Relaxed structures from a DFT study of the gas-phase abstraction Ru(PhEt)(chd) + F → Ru(cyclo[C(CH2CH2)CHCHCHCHCH])(chd) + HF; PhEt: ethylbenzene, chd: 1,3-cyclohexadiene

They can include metastable forms and fragments. Learned potentials proposed many of the starting structures.

The reactants' complex (14 C, 1 F, 18 H and 1 Ru atoms, doublet), relaxed in ωB97X-D3(BJ):
34
pbc="F F F"
Ru 0.26 0.541 0.535
C -0.686 -2.961 -0.655
H -1.416 -2.235 -0.262
H 0.164 -2.97 0.043
H -1.161 -3.954 -0.662
C -0.228 -2.561 -2.063
H -1.097 -2.507 -2.74
H 0.441 -3.336 -2.47
C 0.497 -1.235 -2.066
C -0.223 -0.027 -2.043
H -1.315 -0.047 -2.112
C 0.449 1.208 -1.971
H -0.12 2.14 -2.005
C 1.851 1.24 -1.915
H 2.373 2.198 -1.856
C 2.568 0.043 -1.953
H 3.66 0.059 -1.902
C 1.896 -1.177 -2.03
H 2.466 -2.11 -2.032
C -1.551 1.605 0.653
H -2.184 1.787 -0.22
C -0.466 2.459 0.983
H -0.217 3.337 0.38
C 0.38 1.954 2.037
H 1.334 2.476 2.182
C -0.246 1.374 3.301
H -0.581 2.196 3.959
H 0.53 0.825 3.855
C -1.413 0.434 2.936
H -2.356 0.754 3.414
H -1.209 -0.586 3.295
C -1.596 0.387 1.424
H -2.287 -0.385 1.062
F 1.484 -0.925 0.902
